| crystal | symmetry | case | method | remark | result |
|---|---|---|---|---|---|
| pair of neutral Ne and Hf atoms in vacuum | - | lowest unrestricted SCF solution located | scalar-relativistic ωB97M-V | unlike r2SCAN's | net number of unpaired spins at a separation of 0.9 Å 2; net number of unpaired spins at a separation of 1 Å 2; net number of unpaired spins at a separation of 1.1 Å 2; net number of unpaired spins at a separation of 1.2 Å 2; net number of unpaired spins at a separation of 1.3 Å 2; net number of unpaired spins at a separation of 1.4 Å 2 |
| Cl-covered Si(100) at 5.1 Cl atoms/nm², starting from the clean p(2×2) buckled-dimer surface | - | 1.18 nm² slab cell | r2SCAN+rVV10 | - | q_Cl from Bader charge analysis, averaged over added Cl with 1 Si in the first coordination shell -0.76 e; mean Cl-Si bond distance for added Cl coordinated to 1 Si 2.062 Å |
| gas-phase reaction Te(NEtMe)2 + NH3 → Te(NH2)(NEtMe) + HNEtMe | - | - | ωB97M-V//PBE0-D3(BJ) | not checked against measurements | ΔH_298K for the reaction 7.9 kJ mol⁻¹; reaction Gibbs energy, Δ_rG, at T = 298 K and p = 1 bar -4 kJ mol⁻¹; reaction Gibbs energy, Δ_rG, at T = 500 K and p = 1 bar -14 kJ mol⁻¹; reaction Gibbs energy, Δ_rG, at T = 700 K and p = 1 bar -24 kJ mol⁻¹ |
| *CH2CHCH2O → *CH2CHCHO + *H over Ru(0001) | - | - | r2SCAN+rVV10//rev-vdW-DF2 | not checked against measurements | ΔE_r (each adsorbed species calculated separately) -0.48 eV |
| diamond (C) | - | substitutional S dopant (S_C), charge state +1, 1 unpaired electron, free-carrier scattering neglected, defect concentration 1 × 10²⁰ cm⁻³ | PBEsol (partly with r2SCAN force constants) + T-matrix and Boltzmann transport | the same calculation in r2SCAN missed its lab check on dopants that give free carriers; leaves out scattering by the defect's spin or reorientation; from a small supercell, whose images affect the defect strongly; the force constants are rough | phonon thermal conductivity at 300 K with the defect's mass mismatch but unchanged force constants 962 W/m·K; κ_lat at 300 K with the defect modeled as a pure force-constant perturbation 625 W/m·K |
| Σ5 (210)[001] symmetric tilt grain boundary in CsCl-type RuAl | - | - | r2SCAN | - | nearest-neighbor Al-Al distance (shortest) 2.62 Å; shortest Al-Ru contact 2.42 Å; nearest-neighbor Ru-Ru distance (shortest) 2.56 Å |
| SiO2 on Si0.75Ge0.25(001) strained to Si | - | Si dangling bond (backed by two Si and one Ge, a centre of the Pb family) near the interface, 0.9 Å into the Si0.75Ge0.25 from interface 1, total charge 0, reaction: Si• + H2 → Si-H + H | HISS | one path at one site in one model; the released atom ends up bonded, not free; the same calculation in HSE06 missed its lab check | IS energy referenced to the separated reactants, neutral dangling bond and gas-phase H2 0.09 eV; apparent activation energy relative to the separated neutral dangling bond and gas-phase H2 1.16 eV; reaction energy at infinite separation of reactants and products 1.02 eV |
| the reaction CH3OH* + Cl* → CH3O* + HCl* on Ni(111) | - | - | harmonic transition-state theory on RPBE//rev-vdW-DF2 | - | log10(k_f/s⁻¹) at 200 °C, per site at unit coverages 0.4; log10(k_f/s⁻¹) at 300 °C, per site at unit coverages 2.7; log10(k_f/s⁻¹) at 400 °C, per site at unit coverages 4.2; log10 of the reverse reaction rate per site in s⁻¹ at unit coverages and 300 °C 10.3 |
| (10-11)[1-210] STGB in hcp Hf | - | - | PBEsol + SOC + Landauer transport | the same calculation in r2SCAN missed its lab check | RA 1.93 fΩ m²; mean electron reflectance 50.2 %; Landauer conductance per unit cross-sectional area 0.2603 ×10¹⁵ S/m² |
| aqueous HF + HCl etch step that breaks the Si-O bond of the SiO2 model cluster Si(OH)F2-OSiH3 | - | 3 additional explicit water molecules, 1 M preassociated etchant, associative pathway | ωB97M-V/SMD//B3LYP-D4 | this method missed its lab check | ΔE_elec of the reactant complex vs. separated reactants -43.9 kJ mol⁻¹; relative electronic energy of TS1 (Si–F formation and H transfer, separated reactants set to zero) -25.3 kJ mol⁻¹; electronic energy ΔE of the addition intermediate referenced to the free reactants -60.1 kJ mol⁻¹; electronic energy of TS2 (Si-O bond cleavage and H transfer) relative to the separated reactants -24.8 kJ mol⁻¹; electronic energy of the post-reaction complex with respect to the separated reactants -48.0 kJ mol⁻¹ |
| alpha-Ga2O3 | R-3c | substitutional Bi on the Ga site (Bi_Ga) | DD-RSH-CAM | - | d_NN(Bi–O) at q = +2 2.01 Å; Bi displacement from the ideal lattice site, charge state +2 0.02 Å; d_NN(Bi–O) at q = 0 2.18 Å; Bi displacement from the ideal lattice site, charge state 0 0.26 Å |
| Pd grown pseudomorphically on W(110) | - | - | r2SCAN+rVV10 | - | lower principal misfit strain (positive if stretched) (against its own fcc (111)) -6.2 %; higher principal misfit strain (positive if stretched) (against its own fcc (111)) 14.9 %; biaxial misfit strain relative to bcc (110) at equal atomic volume (tensile positive) 2.4 % |